{"compound": "m-HfO2(001) on a-SiO2", "system": "O atom (bonded to 1 Si at 1.65 Å and 2 Hf at 2.11 to 2.37 Å; 1.6 Å from the defect's centre; 0.1 Å into the amorphous SiO2 from the interface) at an O vacancy with added 2 H (charge +2; 0.1 Å into the monoclinic HfO2 from the interface) in a stack", "method": "r2SCAN ΔSCF on HSE06 geometries", "remark": "atoms' shifts narrowly missed their lab check; one small model of the interface", "core-level O 1s binding-energy shift (relative to the same atom without the defect) [eV]": 0.96}
{"compound": "MgO", "space_group": "Fm-3m", "system": "Sb on Mg's site", "method": "r2SCAN with HSE06 band edges", "highest stable charge [e]": 3, "lowest stable charge [e]": -1}
{"compound": "H-covered Ge(110)", "system": "reaction Ge2H6(g) + H* → GeH3* + GeH4(g) (exchange with a surface group; the molecule's Ge atom gives one of its own H atoms to the leaving group, and takes the surface's) at a surface Ge atom, 1.36 nm² cell", "method": "r2SCAN+rVV10", "zero-point correction to the activation barrier (from the adsorbed state) [eV]": -0.08, "zero-point correction to the transition-state energy (relative to the separated reactants) [eV]": -0.07, "zero-point correction to the adsorption energy before reaction [eV]": 0.02, "zero-point correction to the reaction energy (from the separated reactants to the separated products) [eV]": -0.01}
{"compound": "bixbyite-structure In2O3(111) surface hydroxylated with 3.4 bridge-bonded OH per nm²", "system": "reaction O-H* + Ti(OiPr)4 → O-Ti(OiPr)3* + iPrOH (first ligand exchange), 1.78 nm² surface cell", "method": "RPBE//r2SCAN+rVV10", "remark": "not checked against measurements", "adsorption energy before reaction (negative if bound) [eV]": 0.81, "reaction energy (from the separated reactants to the separated products) [eV]": 0.50, "reaction energy (from the separated reactants to the separated products, at the best site found) [eV]": 0.15, "reaction energy (from the separated reactants to the adsorbed products, before desorption) [eV]": 0.30, "desorption energy of the gaseous product [eV]": 0.20}
{"compound": "cleavage of the Si–O bond by aqueous F⁻ in the Si(OH)F2-OSiH3 cluster model of SiO2", "system": "3 additional explicit water molecules, 1 M etchant, associative mechanism", "method": "DLPNO-CCSD(T)/CBS//B3LYP-D4 plus ωB97M-V/SMD solvation", "remark": "this method missed its lab check", "Gibbs energy barrier at 25 °C (largest rise from the reactants or any minimum reached first) [kJ/mol]": 81.4, "log10 of the Eyring rate per bond in s⁻¹ (25 °C, 1 mol/L of etchant)": -1.5}
{"compound": "the reaction Mo(CH3NCH2)* → Mo* + CH3NCH2* on Si-terminated Mo3Si(110)", "method": "harmonic transition-state theory on RPBE//rev-vdW-DF2", "log10 of the forward rate constant in s⁻¹ (200 °C)": 0.6, "log10 of the forward rate constant in s⁻¹ (300 °C)": 2.8, "log10 of the forward rate constant in s⁻¹ (400 °C)": 4.2, "log10 of the backward rate constant in s⁻¹ (300 °C, per site at unit coverages)": 8.1}
{"compound": "gas-phase reaction SiMe3 → SiMe2 + Me", "method": "CCSD(T)//PBE0-D3(BJ)", "bond dissociation enthalpy at 298 K [kJ/mol]": 260.0}
{"compound": "an O vacancy near the interface of Hf0.5Zr0.5O2/SiO2 on Si(001)", "system": "0.9 Å into the amorphous Hf0.5Zr0.5O2 from interface 3, the second interface of SiO2 with Hf0.5Zr0.5O2, at a site bonded to 1 Si + 2 Zr", "method": "HSE06", "remark": "one site in one model; this method missed its lab check", "isotropic Si-29 hyperfine coupling of the atom with the most spin (charge state +1) [MHz]": -930.0}